According to transition-state theory on HSE06-D3(BJ)//r2SCAN+rVV10, bis(cyclopentadienyl)ruthenium adsorbed on a full inhibitor layer of bis(dimethylamino)dimethylsilane (bound by SiMe2(NMe2)2 + H* → SiC4H12N* + C2H7N; 0.7 per nm²) on methylated a-SiO2 (SiOCH model) with 2.8 Si-CH3 and 1.4 OH per nm² (A = 1.45 nm², P = 10 Pa) (remark: not checked against measurements; one patch of a glass that a learned potential made; the slab may have a lower form; with estimated vibrations) has a log10 of the equilibrium fractional coverage by the intact molecule at 250 °C, ignoring reactions of -6.3.